hexagonal ZrCl3 (P6_3/mcm), hafnium replacing zirconium (HfZr), 1/6 substitution / GGA-PBE (remark: doubtful: it includes the strain energy of another functional's geometry) / substitution energy: 0.31 eV